DFT results

DFT-r2SCAN gives an O atom (bonded to 2 In and 1 Zn; 3.01 Å from the defect) at an O vacancy with one H 3.0 Å away (charge -1; as H on metal; the missing O was bonded to 1 In and 2 Zn; the metals nearest to the vacant site are In at 1.5 Å, Zn at 1.7 Å, Zn at 2.6 Å, Ga at 3.1 Å and Zn at 3.1 Å) in amorphous In-Ga-Zn-O (In:Ga:Zn = 1:1:4) (remark: not checked against measurements; a learned potential made the glass; metals trap two of the electrons, and in HSE06 such forms are almost never as stable as charge +1; without the cell's charged background, about 0.2 eV higher per unit of positive charge; with the core hole its sign may differ) an O 1s binding energy shift in the initial-state approximation, relative to the O mean in the pristine film of -0.08 eV and an initial-state O 1s core-level binding energy shift relative to the same atom in the defect-free structure of 0.17 eV.